| Crystal | Space group | Theory | Result |
|---|---|---|---|
| Ti3Sb2(PO4)6 | R3, no. 146 | r²SCAN shifted to the HSE06 gap | n_o(589 nm) 1.93; n (E ∥ c, λ = 589 nm) 1.90 |
| PbPuO5 | C2/c, no. 15 | r²SCAN shifted to the HSE06 gap | RI at 589 nm (15° from the c axis) 2.74; n_b(589 nm) 2.88; refractive index at 589 nm in a direction 11° from the a axis 2.92 |